aluminum monosulfide in I4/mmm, tetragonal was studied in PET-OMAD-S (machine-learned potential), where its volume equals 17.0 Å³ per atom. TiNiGe in Pnma, orthorhombic was studied in DFT-PBEsol, where its volume equals 13.5 Å³ per atom. BaHgGe in P6_3/mmc, hexagonal was studied in DFT (LDA) (remark: doubtful: it includes the strain energy of another functional's geometry), where its formation energy equals -0.69 eV per atom. Fe2Co4AlGa in P4/nmm, tetragonal (2 + 2 superlattice) was studied in DFT-r2SCAN, where its density of states within about 0.4 eV of the Fermi level equals 0.415 states/eV per atom, its spin polarisation near the Fermi level equals -9.08 % and its largest spin moment on one atom equals 2.914 μB. LiYCu2P2 in P-3m1, trigonal was studied in PET-MAD-S 1.6 (machine-learned potential), where its volume equals 15.0 Å³ per atom. Within MS-PBEl, Cs2MoI3Br3 in P3m1, trigonal (1 + 1 superlattice) is found to have a density of states within about 0.4 eV of the Fermi level of 0.399 states/eV per atom, a spin polarisation near the Fermi level of 85.26 % and a largest spin moment on one atom of 1.811 μB. Within DFT-r2SCAN, ZrTiGaC in Pm, monoclinic (1 + 1 superlattice) is found to have a mean distance from Zr to its 3 nearest neighbours of 2.277 Å and a mean distance from Ti to its 3 nearest neighbours of 2.146 Å. TlRbLi2TeSe in Pm, monoclinic (4 + 4 superlattice) was studied in DFT-r2SCAN, where its electron effective mass equals 0.48 electron masses.